r2SCAN run on Cu₂MoTi₅(100) surface (I4/mmm), 6.7 Å thin film finished: density of states N(E) averaged over approximately E_F ± 0.2 eV = 1.349 states/eV per atom
BEEF-vdW run on PuTe₂(001) surface (P4/nmm), 8.7 Å thin film finished: density of states N(E) averaged over approximately E_F ± 0.2 eV = 1.760 states/eV per atom, spin polarisation in the vicinity of the Fermi level = 92.06 %, highest spin moment of any atom = 5.275 μB
BEEF-vdW run on Al₂AsSb (R3̄m) finished: density of states N(E) averaged over approximately E_F ± 0.2 eV = 0.371 states/eV per atom, mean magnitude of the group velocity on the Fermi surface = 8.320 10⁵ m/s
r2SCAN run on Rh₃Mn₂Si(010) surface (Cmmm), 18.9 Å thin film finished: density of states N(E) averaged over approximately E_F ± 0.2 eV = 0.369 states/eV per atom, spin polarisation in the vicinity of the Fermi level = 40.75 %, highest spin moment of any atom = 4.127 μB
HSE06 run on SnTa(001) surface (P2₁3), 13.5 Å thin film finished: density of states N(E) averaged over approximately E_F ± 0.2 eV = 0.349 states/eV per atom
r²SCAN+SOC run on Al₂Cu₂Pt (P3m1) finished: density of states N(E) averaged over approximately E_F ± 0.2 eV = 0.304 states/eV per atom
WC run on Zr₃NO (R3̄) finished: density of states N(E) averaged over approximately E_F ± 0.2 eV = 0.497 states/eV per atom
r²SCAN+SOC run on TiIrZn2 (F-43m), (110) surface, 8.6 Å film (remark: doubtful: the cells may differ in a second way, such as a distortion that only some of them made, so their differences needn't come from the stated change) finished: density of states N(E) averaged over approximately E_F ± 0.2 eV = 0.557 states/eV per atom
SOGGA run on Sc₃Te₄(110) surface (C2/m), 11.6 Å thin film finished: density of states N(E) averaged over approximately E_F ± 0.2 eV = 0.534 states/eV per atom
r2SCAN run on Sc₂Y₂La(101) surface (P4/mbm), 11.5 Å thin film finished: density of states N(E) averaged over approximately E_F ± 0.2 eV = 1.470 states/eV per atom
BEEF-vdW run on Zn₂Ag₂MgSr (P3̄m1) finished: density of states N(E) averaged over approximately E_F ± 0.2 eV = 0.420 states/eV per atom
PBEsol run on La2PtAs2 (P63/mmc), (10-10) surface, 7.5 Å film finished: density of states N(E) averaged over approximately E_F ± 0.2 eV = 0.411 states/eV per atom
HISS run on AlMn₂Si(110) surface (P4/mmm), 8.1 Å thin film finished: density of states N(E) averaged over approximately E_F ± 0.2 eV = 0.395 states/eV per atom, spin polarisation in the vicinity of the Fermi level = -51.62 %, highest spin moment of any atom = 3.932 μB
HISS run on Pt₈Ta (I4/mmm) finished: density of states N(E) averaged over approximately E_F ± 0.2 eV = 0.631 states/eV per atom
r²SCAN+SOC run on Zn₆Pt₃Sr₂(101̄0) surface (P6̄2m), 20.0 Å thin film finished: density of states N(E) averaged over approximately E_F ± 0.2 eV = 0.365 states/eV per atom
r2SCAN run on δ′-Ti₂N finished: density of states N(E) averaged over approximately E_F ± 0.2 eV = 0.417 states/eV per atom